Simulation summary

PBE predicts that cubic lead titanate [Pm-3m, #221] (relaxed from Pmmm) has a formation energy of -2.3 eV per atom. Measurements on PbTiO3 (macedonite, P4mm) find a formation enthalpy of -1198.7 kJ/mol (298.15 K).